With r²SCAN, we obtain for the point defect O_P (site 2 of 4) in ordered In0.8Ga0.2P0.8Sb0.2 (Cm) (on 1 of 12 sublattice sites) a substitution energy of -0.69 eV.
Calculations on the point defect P_S (site 4 of 4) in triclinic thallium antimony disulfide (on 1 of 16 sublattice sites) with r²SCAN yield a calculated widest band gap in the vicinity of the Fermi level of 0.768 eV and a calculated occupied-unoccupied gap of 0.000 eV. Experiment gives undoped TlSbS2 (P-1) a band gap of 1.67 eV (direct).
With GGA-PBEsol, we obtain for a (100) film of AlAg (around 9 Å thick, {110} surface in the parent cubic setting, substitutional In on the outermost Al sites) a mean nearest-neighbor separation of 2.759 Å, an out-of-plane distance between the outermost atoms of 7.963 Å and a first-neighbor distance from a substitutional site to the film's host atoms of 3.024 Å.
Calculations on Ga5InTeSe5 (Cm) with r2SCAN+D3(BJ) yield an average distance d_avg from Se to the 3 nearest atoms of 2.495 Å.
Calculations on Ga3ZnIr2Fe4Ru2Ti4 (Fmm2) with GGA-PBEsol yield a magnetization M of 0.14 μB/atom.
Calculations on Pd2InSb (P21/c) with SevenNet-l3i5 (machine-learned potential) yield a bulk modulus B_0 of 96 GPa.
Calculations on the point defect Co_Pd (site 4 of 5) in Pd12Zr3Sc (P4/mmm) (on 1 of 24 sublattice sites) with r2SCAN+rVV10 yield a DOS within ~0.4 eV of E_F of 0.149 states/eV per atom, a spin polarization near E_F of -45.84 %, a net magnetic moment of the simulation cell (spin only) of 1.315 μ_B and a maximum local spin moment of 1.610 μ_B.
Calculations on the point defect Zn_Pd (site 2 of 2) in PdCa2 (P31m) (on 1 of 9 sublattice sites) with r²SCAN yield a substitution energy of 1.06 eV.